First-principles data

Formula	Space group	Case	Theory	Remark	Result
bcc V (001)	-	8.9 Å thick film	DFT (PBEsol)	-	mean distance to the nearest neighbour 2.494 Å; distance between the film's outermost nuclei 7.066 Å; shortest distance between two atoms 2.465 Å
NiTiGe	P4/nmm	hafnium replacing titanium, sublattice concentration 1/8	r2SCAN+rVV10	-	density of states within about 0.4 eV of the Fermi level 0.525 states/eV per atom
Zn$_{2}$TiMg	P4/mmm	mercury replacing zinc, sublattice concentration 1/16	PET-MAD-S 1.6 (machine-learned potential)	-	substitution energy 0.3 eV
La2FeCoO6	R-3	-	hybrid DFT (HSE06)	-	volume 11 Å³/atom
D88 Zr$_{5}$Si$_{3}$	-	tin replacing silicon, sublattice concentration 1/12	hybrid DFT (HSE06)	-	density of states within about 0.4 eV of the Fermi level 0.382 states/eV per atom
NiPtV$_{6}$	Pm$\bar{3}$	cobalt replacing nickel, sublattice concentration 1/4	DFT (r2SCAN)	-	lattice constant a 4.713 Å; mean distance from the doped site to its 12 nearest neighbours 2.611 Å; change in volume per atom -0.139 %
InAgSr$_{6}$	C2/m	neutral strontium-site vacancy (13-fold site), 32-atom host supercell, chemical potentials taken from the elemental phases	r2SCAN+D3(BJ)	-	defect formation energy 1.8 eV
Mo$_{2}$V$_{5}$	-	(100)-oriented slab, ~9 Å thick ({332} of the parent cubic lattice), outermost V replaced by Nb	hybrid DFT (HSE06)	-	work function 3.5 eV
Sn$_{4}$CuCo	-	(11$\bar{2}$0)-oriented slab, ~9 Å thick ({110} of the parent cubic lattice), outermost Sn replaced by Ag	DFT (PBEsol)	doubtful	spin polarisation near the Fermi level -29.59 %
ordered Sb$_{2}$S$_{0.5}$Te$_{2.5}$	Pm	bismuth replacing tellurium (site 5 of 5), 10% Bi-doped	HSE06+D3(BJ)	-	theoretical gap between filled and empty levels 0.000 eV
In3P2As	P-4m2	Ga substituting for In (site 2 of 3), 1 in 24	hybrid DFT (HSE06)	-	theoretical widest gap near the Fermi level 1.007 eV; theoretical gap between filled and empty levels 1.007 eV
Be12Fe	I4/mmm	Cu substituting for Fe, 1 in 4	DFT (PBEsol)	-	substitution energy 1.2 eV